## B4 ZnO, point defect P_O, charge state -1, C_3v symmetry
RPBE at r2SCAN's lattice results
interatomic distance d_P–Zn from the defect P, averaged over 4 adjacent Zn atoms: 2.210 Å